{"formula": "a free-standing (110) film of 16 cation layers cut from zinc blende (F-43m) GaN", "case": "indexed on a 4.5 × 4.5 × 4.5 Å cell, bare", "xc": "r2SCAN+rVV10", "remark": "not checked against measurements", "interlayer spacing between cation layers 7 and 8 (numbered from the surface, averaged over both faces) [angstrom]": 1.590, "interlayer spacing between cation layers 8 and 9 (numbered from the surface, averaged over both faces) [angstrom]": 1.590}
{"formula": "unsupported 10-cation-layer (111) slab cleaved from ferroelectric o-ZrO2 (Pca21)", "case": "polar axis c, with 1 × (OH⁻ added on the positive face and H⁺ added on the negative face) per 46 Å² cell", "xc": "r2SCAN+rVV10", "remark": "not checked against measurements", "distance between cation planes 7 and 8, counting from the positively polarised side [angstrom]": 2.964, "distance between cation planes 8 and 9, counting from the positively polarised side [angstrom]": 2.970, "distance between cation planes 9 and 10, counting from the positively polarised side [angstrom]": 2.953}
{"formula": "unsupported 8-cation-layer (001) slab cleaved from ferroelectric o-HfO2 (Pca21)", "case": "polar axis c, with 1 × (OH⁻ added on the positive face and H⁺ added on the negative face) per 26 Å² cell", "xc": "r2SCAN+rVV10", "remark": "not checked against measurements", "distance between cation planes 7 and 8, counting from the positively polarised side [angstrom]": 2.487}
{"formula": "unsupported 8-cation-layer (101) slab cleaved from ferroelectric o-Hf0.5Zr0.5O2 (Pca21)", "case": "polar axis c, Hf and Zr in alternate planes, with 1 H2O taken up on each face per 37 Å² cell", "xc": "r2SCAN+rVV10", "remark": "not checked against measurements; it may have no barrier to the lower form; only metastable", "distance between cation planes 7 and 8, counting from the positively polarised side [angstrom]": 1.691}
{"formula": "free-standing TiO2(001) thin film (rutile, P42/mnm, 10 cation layers)", "case": "2×2 cell, with 12 H2O taken up on each face per 84 Å² cell", "xc": "r2SCAN+rVV10", "remark": "not checked against measurements; some molecules are loosely bound and turn easily; sensitive to the arrangement of H", "interplanar spacing of cation planes 7 and 8, indexed from the surface with the higher vacuum energy level [angstrom]": 1.522, "interplanar spacing of cation planes 8 and 9, indexed from the surface with the higher vacuum energy level [angstrom]": 1.425, "interplanar spacing of cation planes 9 and 10, indexed from the surface with the higher vacuum energy level [angstrom]": 1.543}
{"formula": "(110) slab in vacuum with 10 cation layers cleaved from bulk rock-salt MgO (space group Fm-3m)", "case": "2×2 cell, with 3 H2O taken up on each face per 50 Å² cell", "xc": "r2SCAN+rVV10", "remark": "not checked against measurements; sensitive to the arrangement of H", "interplanar spacing of cation planes 7 and 8, indexed from the surface with the higher vacuum energy level [angstrom]": 1.489, "interplanar spacing of cation planes 8 and 9, indexed from the surface with the higher vacuum energy level [angstrom]": 1.465, "interplanar spacing of cation planes 9 and 10, indexed from the surface with the higher vacuum energy level [angstrom]": 1.524}
{"formula": "a free-standing (01-12) film of 14 cation layers cut from α (corundum, R-3c) Ga2O3", "case": "indexed on a 5.0 × 5.0 × 13.4 Å cell, bare", "xc": "r2SCAN+rVV10", "remark": "not checked against measurements", "interlayer spacing between cation layers 7 and 8 (numbered from the surface, averaged over both faces) [angstrom]": 1.528}
{"formula": "unsupported (10-10) slab of corundum-type α-Al2O3 (space group R-3c) containing 12 cation layers", "case": "indexed on a 4.8 × 4.8 × 13.0 Å cell, with 2 × (O replaced by 2 F) on each face per 62 Å² cell", "xc": "r2SCAN+rVV10", "remark": "not checked against measurements", "interplanar spacing of cation planes 7 and 8, indexed from the surface with the higher vacuum energy level [angstrom]": 1.366, "interplanar spacing of cation planes 8 and 9, indexed from the surface with the higher vacuum energy level [angstrom]": 1.380, "interplanar spacing of cation planes 9 and 10, indexed from the surface with the higher vacuum energy level [angstrom]": 1.351, "interplanar spacing of cation planes 10 and 11, indexed from the surface with the higher vacuum energy level [angstrom]": 1.423, "interplanar spacing of cation planes 11 and 12, indexed from the surface with the higher vacuum energy level [angstrom]": 1.330}
{"formula": "unsupported (11-20) nanosheet of 16 cation layers taken from the wurtzite polymorph of AlN (P6_3mc)", "case": "bare", "xc": "r2SCAN+rVV10", "remark": "not checked against measurements", "interlayer spacing between cation layers 7 and 8 (numbered from the surface, averaged over both faces) [angstrom]": 1.551, "interlayer spacing between cation layers 8 and 9 (numbered from the surface, averaged over both faces) [angstrom]": 1.552}